Computed values

Formula; Case; Functional; r(Si-Cl) (center to ligand) [Å]; θ(Cl–Si–Cl) [°]
gaseous SiCl3⁻; singlet, anion of: silicon trichloride; ωB97X-D3(BJ); 2.188; 97